Simulation summary

1. As1 F4 Hg3 In1 S1 in P3m1: DFT-r2SCAN magnetic moment per atom 0.00 μ_B/atom
2. As1 In7 P6 in R3: r2SCAN+rVV10 elastic shear modulus 33 GPa, elastic modulus (E) 86 GPa
3. BeAlVO4 in Pnma: DFT-r2SCAN site magnetic moment (max.) 1.55 Bohr magnetons, net magnetization 0.00 T, ferromagnetic stabilization energy relative to the lowest competing magnetic order -1 meV per magnetic atom
4. Cu1 Er3 Pd1 in R3, (11-20) face: DFT-r2SCAN γ_surf 1.20 J m-2